crystal	symmetry	functional	remark	formation energy [eV per atom]
ordered Sn<sub>0.1</sub>Si<sub>0.4</sub>Ge<sub>0.5</sub>	#160	GGA-PBE	doubtful: it includes the strain energy of another functional's geometry	0.1